Calculated properties

tantalum at the symmetric [-111] tilt boundary Σ7 (321) of fcc copper, 1.05 solutes per nm² of boundary
functional: DFT (r2SCAN)
remark: this method missed its lab check
solute segregation energy from its most stable site in bulk Cu to the most favourable segregation site (negative for exothermic segregation): -0.78 eV

gallium diffusion along the coincidence-site-lattice interface between copper (111) and nitrogen-terminated TiN(111), domain-matched at 4:3 surface unit cells, 30° twist, TiN carrying strains of -2.4% and -2.4%
functional: DFT (r2SCAN)
remark: this method missed its lab check; an idealized interface
segregation energy, E_seg, with respect to the most stable bulk site in Cu (negative for attraction): 0.02 eV

Mn diffusion along the coincidence interface of Cu(111) with N-terminated WC-type TaN(0001), matched at 4:3 surface cells, rotated by 30°, TaN strained by -0.6% and -0.6%
functional: DFT-PBEsol
remark: the same calculation in r2SCAN missed its lab check; an idealized interface
segregation energy, E_seg, with respect to the most stable bulk site in Cu (negative for attraction): -1.01 eV